{"formula": "LaYO₃ (lanthanum yttriate)", "sg": "P2₁/m", "xc": "HSE06 hybrid DFT", "ΔHf [eV atom⁻¹]": -3.6}
{"formula": "B₂CSe", "sg": "I4̄2d", "case": "in the B₂CS lattice", "xc": "r2SCAN meta-GGA", "remark": "without LO-TO splitting", "highest Γ-point phonon frequency [cm⁻¹]": 1105}
{"formula": "AlInPSb", "sg": "R3m", "xc": "LAK", "cell volume per atom [Å³/atom]": 28}
{"formula": "In₂Sb₂S₃Se₃", "sg": "R3m", "xc": "r2SCAN+D3(BJ)", "remark": "without LO-TO splitting", "highest Γ-point phonon frequency [cm⁻¹]": 278}
{"formula": "TaSi₂C₃", "sg": "P3m1", "xc": "r2SCAN meta-GGA", "ΔHf [eV atom⁻¹]": -0.1}
{"formula": "NiRh3Si8", "sg": "Pm-3m", "xc": "r2SCAN meta-GGA", "density of states within about 0.4 eV of the Fermi energy [states/eV per atom]": 0.239, "highest Γ-point phonon frequency of the simulation cell [cm⁻¹]": 405.5}
{"formula": "VNO₂F₆", "sg": "Cmmm", "case": "under 4 GPa", "xc": "r2SCAN+D3(BJ)", "remark": "without LO-TO splitting", "highest Γ-point phonon frequency [cm⁻¹]": 2463}
{"formula": "Mg₂SrAs₂", "sg": "I4/mmm", "xc": "PET-MAD-S 1.6 (machine-learned potential)", "remark": "without LO-TO splitting", "highest Γ-point phonon frequency [cm⁻¹]": 325}
{"formula": "TiGeO₄", "sg": "I4̄m2", "case": "-2.4% (110) biaxial strain", "xc": "SG4", "cell volume per atom [Å³/atom]": 11}
{"formula": "CuYBaSe₃", "sg": "Cmcm", "xc": "r2SCAN meta-GGA", "lowest optical-branch frequency at the BZ center (negative for an imaginary mode) [cm⁻¹]": 49.84, "lattice thermal conductivity (κxx + κyy + κzz)/3 at room temperature [W/(m K)]": 1.891, "average κL at room temperature (isotopically pure) [W/(m K)]": 1.906}
{"formula": "Cr3MnAl2", "sg": "P4mm", "xc": "HSE06 hybrid DFT", "calculated band-gap energy [eV]": 0.0}
{"formula": "Al₂AgLiTe₄", "sg": "I4̄", "xc": "DFT (PBEsol)", "bulk modulus B [GPa]": 38}
{"formula": "TlAgTe", "sg": "Pnma", "xc": "B1WC", "calculated lowest direct band-gap energy E_dir [eV]": 1.381}
{"formula": "CrB", "sg": "Cmcm", "xc": "DFT (PBEsol)", "density of states within about 0.2 eV of the Fermi energy [states/eV per atom]": 0.667, "⟨vF⟩ [10⁵ m/s]": 3.411, "modulus of rigidity (Hill average) [GPa]": 234.8, "E_VRH [GPa]": 566.4, "ν_VRH": 0.206, "aggregate compressional wave velocity VP [km/s]": 9.947}
{"formula": "Cu₅Au₃", "sg": "Cmmm", "xc": "DFT (PBEsol)", "lowest optical-branch frequency at the BZ center (negative for an imaginary mode) [cm⁻¹]": 64.56}
{"formula": "Na₃H₂F", "sg": "I4/mmm", "xc": "r2SCAN+D3(BJ)-ATM", "highest Γ-point phonon frequency of the simulation cell [cm⁻¹]": 938.3}
{"formula": "V₂CGe", "sg": "C2/m", "xc": "DFT (PBEsol)", "density of states within about 0.2 eV of the Fermi energy [states/eV per atom]": 0.860, "⟨vF⟩ [10⁵ m/s]": 3.192, "direction-averaged ωp [eV]": 5.170, "directionally averaged resistivity–mean free path product [10⁻¹⁶ Ω m²]": 7.578, "energy difference ΔE with respect to the P63/mmc phase [meV/atom]": 85.21}
{"formula": "LaMgNi2Ga2", "sg": "P-3m1", "case": "at 9 GPa", "xc": "HSEsol", "cell volume per atom [Å³/atom]": 16}
{"formula": "D022 niobium trialuminide", "sg": "I4/mmm", "case": "-0.5% uniaxial deformation along [100]", "xc": "HSE06 hybrid DFT", "remark": "without LO-TO splitting", "highest Γ-point phonon frequency [cm⁻¹]": 367}
{"formula": "Y₂SSeH₂", "sg": "P3̄m1", "xc": "MACE-MPA-0+D3(BJ) (machine-learned potential)", "C44 [GPa]": 71.75, "ν_VRH": 0.212, "aggregate compressional wave velocity VP [km/s]": 6.130, "polycrystalline shear wave velocity [km/s]": 3.707, "elastic Debye temperature θD [K]": 487.1}
{"formula": "BeSe (beryllium selenide)", "sg": "P4/nmm", "case": "-1% uniaxial deformation along [100]", "xc": "HSE06+D3", "lowest optical-branch frequency at the BZ center (negative for an imaginary mode) [cm⁻¹]": 137.0}
{"formula": "delta-AuSn", "sg": "P63/mmc", "case": "-1.2% biaxial strain in the (0001) plane", "xc": "r2SCAN meta-GGA", "cell parameter a [Å]": 4.306, "cell parameter along the c axis [Å]": 5.631, "density ρ [g cm⁻³]": 11.59, "⟨dNN⟩ [Å]": 2.836, "smallest first-neighbour distance of gold [Å]": 2.816, "maximum distance from Au to its first-shell neighbors [Å]": 2.857, "experiment": "unstrained AuSn (NiAs (B8) type, P63/mmc): a = 4.323, c = 5.523 Å (powder, X-ray diffraction); unstrained AuSn (δ, NiAs type, P63/mmc): density 11.74 g/cm³"}
{"formula": "Ba2SrTiSn2O9", "sg": "P-3m1", "xc": "SevenNet-l3i5 (machine-learned potential)", "ΔHf [eV atom⁻¹]": -2.5}
{"formula": "Au₂MgSrSi₂", "sg": "P3̄m1", "xc": "HSEsol", "remark": "without LO-TO splitting", "highest Γ-point phonon frequency [cm⁻¹]": 289}
{"formula": "GaYSc₂N₄", "sg": "C2/m", "xc": "HSE06 hybrid DFT", "cell volume per atom [Å³/atom]": 12}
{"formula": "Mg2ZnO3", "sg": "P4/nmm", "case": "+3% uniaxial strain along [100]", "xc": "r2SCAN meta-GGA", "lattice thermal conductivity (κxx + κyy + κzz)/3 at room temperature [W/(m K)]": 12.01, "phonon thermal conductivity perpendicular to the c-axis at room temperature [W/(m K)]": 13.39, "c-axis κ_lat at room temperature [W/(m K)]": 9.245, "average κL at room temperature (isotopically pure) [W/(m K)]": 12.26}
{"formula": "Ga₆P₂As₃Sb", "sg": "P4̄m2", "case": "+2% (001) biaxial strain", "xc": "SevenNet-0 (machine-learned potential)", "lowest optical-branch frequency at the BZ center (negative for an imaginary mode) [cm⁻¹]": 42.39}
{"formula": "Fe6Co4NiPd", "sg": "C2/m", "xc": "DFT (PBEsol)", "cell volume per atom [Å³/atom]": 11}
{"formula": "Ti₃Zr₃Ge₂Si", "sg": "P6̄2m", "xc": "DFT (PBEsol)", "bulk modulus B [GPa]": 142}
{"formula": "Pb₂CdMgP₄", "sg": "I4̄", "xc": "SevenNet-l3i5 (machine-learned potential)", "ΔHf [eV atom⁻¹]": 0.0}
{"formula": "GeHf₂C₃", "sg": "P3m1", "xc": "r2SCAN meta-GGA", "cell volume per atom [Å³/atom]": 15}
{"formula": "ThHfBr₈", "sg": "I4̄m2", "xc": "HSE06 hybrid DFT", "ΔHf [eV atom⁻¹]": -1.7}